First-principles data

When the TaSe₂I₂ homobilayer is calculated with r2SCAN+rVV10 (remark: this method failed a lab check: work of separation), the interfacial work of separation is 0.221 J/m^2. When Pt (111) (Fm3̄m) on an InSbS₃ (001) (Pnma) substrate is calculated with r2SCAN+rVV10 (remark: this method failed a lab check: work of separation), the separation work is 1.46 J/m^2. When Pt₂B (101̄0) (P6₃/mmc) on a ZnSe (110) (F4̄3m) substrate, fit 2 is calculated with r2SCAN+rVV10 (remark: this method failed a lab check: work of separation), the separation work is 1.20 J/m^2. We ran r2SCAN+rVV10 on NbRh₃ (111) (Pm3̄m) on a TiIr₃ (111) (Pm3̄m) substrate and found that its separation work is 6.12 J/m^2, its minimum interfacial distance is 2.69 Å and its junction contact potential is -0.0220 eV. When Ba₂In₂O₅ (100) (Ima2) on a RuSb₂ (010) (Pnnm) substrate is calculated with r2SCAN+rVV10, the separation work is 2.14 J/m^2, the minimum interfacial distance is 1.98 Å and the interfacial dipole is -0.656 eV. We ran r2SCAN+rVV10 on Cu₂ZnSnSe₄ (100) (I4̄) on a ZnGeAs₂ (100) (I4̄2d) substrate and found that its separation work is 1.70 J/m^2, its minimum interfacial distance is 2.33 Å and its interfacial dipole is 0.0415 eV. We ran r2SCAN+rVV10 on NbTe₄ (100) (P4/mcc) on a Ta (110) (Im3̄m) substrate and found that its separation work is 2.28 J/m^2, its minimum interfacial distance is 2.71 Å and its junction contact potential is -0.134 eV. When Mg (101̄1) (P6₃/mmc) on a Sm₂O₂S (011̄1) (P3̄m1) substrate is calculated with r2SCAN+rVV10 (remark: this method failed a lab check: work of separation), the separation work is 0.804 J/m^2. When Ag (111) (Fm3̄m) on a LiO (112̄0) (P6₃/mmc) substrate, fit 3 is calculated with r2SCAN+rVV10 (remark: this method failed a lab check: work of separation), the separation work is 0.716 J/m^2. We ran r2SCAN+rVV10 on Pnma NdRhO3(001) on P42/mnm SnO2(100) and found that its separation work is 2.99 J/m^2, its minimum interfacial distance is 1.98 Å and its interfacial dipole is -2.08 eV. We ran r2SCAN+rVV10 on Ag (111) on a Hf-terminated SrHfO₃ (010) (orthorhombic perovskite type) substrate (remark: this method failed a lab check: a work of adhesion's change between two substrates) and found that its ideal work of separation (W_sep) is 0.920 J/m^2, its adhesion energy W_ad (capped at twice the metal's surface energy) is 0.924 J/m^2 and its Young contact angle θ_Y is 105 °. We ran r2SCAN+rVV10 on Se (101̄0) (P3₁21) on a CuInS₂ (101) (I4̄2d) substrate and found that its separation work is 0.356 J/m^2, its minimum interfacial distance is 2.35 Å and its interfacial dipole is -0.697 eV. When RbCl (100) (Fm3̄m) on a TaON (111̄) (P2₁/c) substrate is calculated with r2SCAN+rVV10, the separation work is 0.397 J/m^2, the minimum interfacial distance is 2.72 Å and the interfacial dipole is -1.50 eV. When Cu (111) on a W-terminated WC (0001) (tungsten carbide type) substrate is calculated with r2SCAN+rVV10, the ideal work of separation (W_sep) is 4.16 J/m^2, the adhesion energy W_ad (capped at twice the metal's surface energy) is 3.71 J/m^2, the Young contact angle θ_Y is 0 ° and the interlayer distance at the interface is 2.22 Å. We ran r2SCAN+rVV10 on Ga₂AsP (100) (P4̄m2) [zincblende (110)] on an InGaN₂ (100) (Pmc2₁) [wurtzite (11-20)] substrate and found that its separation work is 1.27 J/m^2, its minimum interfacial distance is 1.78 Å and its interfacial dipole is 0.638 eV. When MoTe₂ (0001) (P6₃/mmc) on a Ba₄Sb₂O (001) (I4/mmm) substrate is calculated with r2SCAN+rVV10, the separation work is 0.412 J/m^2, the minimum interfacial distance is 3.56 Å and the interfacial dipole is 0.909 eV. We ran r2SCAN+rVV10 on TaNi₃ (001) (Pmmn) on a LuS (100) (Fm3̄m) substrate and found that its separation work is 2.59 J/m^2, its minimum interfacial distance is 2.48 Å and its junction contact potential is 2.47 eV. When TiSi₂ (010) (Fddd) on a BiI₃ (0001) (R3̄) substrate is calculated with r2SCAN+rVV10 (remark: this method failed a lab check: work of separation), the separation work is 0.490 J/m^2. When Ti₆O (0001) (P3̄1c) on a Ti (0001) (P6₃/mmc) substrate is calculated with r2SCAN+rVV10, the separation work is 4.75 J/m^2, the minimum interfacial distance is 2.87 Å and the junction contact potential is -0.00360 eV. We ran r2SCAN+rVV10 on Th₂N₂Te (102) (I4/mmm) on a GeSb₂Te₄ (0001) (R3̄m) substrate and found that its separation work is 0.460 J/m^2, its minimum interfacial distance is 3.49 Å and its interfacial dipole is -0.468 eV. When P63/mmc C(0001) on Pnma BaCO3(100) is calculated with r2SCAN+rVV10 (remark: this method failed a lab check: work of separation), the separation work is 0.341 J/m^2. We ran r2SCAN+rVV10 on Nb (100) (Im3̄m) on a KO (010) (Cmce) substrate, fit 4 (remark: this method failed a lab check: work of separation) and found that its separation work is 4.08 J/m^2. When Te (101̄0) (P3₁21) on an YNbO₄ (010) (C2/c) substrate is calculated with r2SCAN+rVV10, the separation work is 0.244 J/m^2, the minimum interfacial distance is 3.00 Å and the interfacial dipole is -0.171 eV. When Fm-3m BaO(100) on F-43m InP(100) is calculated with r2SCAN+rVV10, the separation work is 0.888 J/m^2, the minimum interfacial distance is 2.14 Å and the interfacial dipole is -2.55 eV. We ran r2SCAN+rVV10 on Ta₂C (0001) (P3̄m1) on a LaPt₂ (111) (Fd3̄m) substrate, fit 2 and found that its separation work is 3.70 J/m^2, its minimum interfacial distance is 2.72 Å and its junction contact potential is 1.14 eV. We ran r2SCAN+rVV10 on IrGe (001) (Pnma) on a MgO (100) (Fm3̄m) substrate (remark: this method failed a lab check: work of separation) and found that its separation work is 0.903 J/m^2. When NaScO₂ (0001) (R3̄m) on a CuGaSe₂ (101) (I4̄2d) substrate is calculated with r2SCAN+rVV10, the separation work is 0.292 J/m^2, the minimum interfacial distance is 2.95 Å and the interfacial dipole is -2.14 eV. When WSe₂ (0001) (P6₃/mmc) on a CdS (110) (F4̄3m) substrate is calculated with r2SCAN+rVV10, the separation work is 0.264 J/m^2, the minimum interfacial distance is 3.41 Å and the interfacial dipole is -0.266 eV. We ran r2SCAN+rVV10 on VB₂ (101̄1) (P6/mmm) on a Ti₃O (101̄1) (P3̄1c) substrate and found that its separation work is 3.96 J/m^2, its minimum interfacial distance is 2.11 Å and its junction contact potential is 1.22 eV. When V₂GaC (0001) (P6₃/mmc) on an Al (111) (Fm3̄m) substrate is calculated with r2SCAN+rVV10, the separation work is 3.97 J/m^2, the minimum interfacial distance is 2.50 Å and the junction contact potential is 0.727 eV. We ran r2SCAN+rVV10 on Au (100) (Fm3̄m) on a KBr (100) (Fm3̄m) substrate (remark: this method failed a lab check: work of separation) and found that its separation work is 0.450 J/m^2. When the NbCoTe₂ homobilayer is calculated with r2SCAN+rVV10 (remark: this method failed a lab check: work of separation), the interfacial work of separation is 0.370 J/m^2.